DFT results

- OsSi4Sb4 (P1, triclinic): r²SCAN (remark: doubtful) static dielectric constant 20.9